Simulation summary

N2H4 on (111)-oriented rhodium with a preadsorbed MeCp density of 1.9 × 10¹⁴ cm⁻², lateral cell area: 1.57 nm²; RPBE//rev-vdW-DF2 (remark: the same calculation in rev-vdW-DF2 missed its lab check on clean surfaces; the clean surface's cell may differ in width); change in adsorption energy from the clean surface (positive if weaker): 0.33 eV